Computed values

silver at the coherent heterophase boundary joining the (111) plane of iridium to the (0001) plane of ruthenium, 0.77 nm² of interface per solute atom, supercell with 1:1 surface cells, rotation angle 0°, in-plane strains in Ru of 0.5% and 0.5% by DFT (r2SCAN) (remark: not checked against measurements; an idealized interface, with no sites tried inside the Ru; the conductor would break within itself first) -> free-surface segregation energy of a solute from a substitutional site in bulk Ir to the Ir fracture surface (negative if bound) -1.44 eV
Mo at the Ir(111)/N-terminated wurtzite AlN(000-1) coincidence interface, one impurity atom per 0.77 nm², near-coincidence match of 4:3 surface cells, in-plane rotation 30°, misfit accommodated by straining AlN 1% and 1% by DFT (r2SCAN) (remark: not checked against measurements; an idealized interface, with no sites tried inside the AlN; the fracture surfaces are metastable; includes a transfer of charge that parted faces wouldn't have) -> E$_{seg}$,FS (solute, bulk Ir substitutional site to AlN fracture surface, negative if bound) -0.19 eV
Al impurity at the coincidence-matched Ir(111)/bilayer-graphene heterointerface, area per solute 0.83 nm², commensurate at 13:16 surface cells, twist angle of 13.9°, in-plane strains of -0.5% and -0.5% in the graphene by r2SCAN+rVV10 (remark: not checked against measurements; an idealized interface, with no sites tried inside the graphene) -> free-surface segregation energy from a substitutional site in bulk Ir (negative if bound) (solute on the graphene fracture surface) 4.17 eV
W solute at the Σ9(114)[1-10] STGB in fcc Ir, solute coverage of one atom per 1.25 nm² by DFT (r2SCAN) (remark: not checked against measurements; the parted cell's thin grains changed as it relaxed) -> solute energy at the fracture surface, left in place after cleavage, relative to substitutional solution in bulk Ir (negative = segregates) 0.44 eV